{"compound": "α-cristobalite SiO₂(101) slab with 4.9 single Si–OH groups per square nanometer of surface", "system": "reaction O-SiH3* + HCOOH → O-SiH2(O2CH)* + H2 (co-reactant's ligand exchange; following O-H* + SiH3(NiPr2) → O-SiH3* + HNiPr2; the grafted Si is bonded to one O of the surface), 1.63 nm² cell", "method": "RPBE//r²SCAN+rVV10", "remark": "r2SCAN+rVV10 missed its lab check on barriers", "activation barrier (from the adsorbed state) [eV]": 1.46, "transition-state energy (relative to the separated reactants) [eV]": 1.13, "reverse barrier (from the adsorbed products) [eV]": 1.61}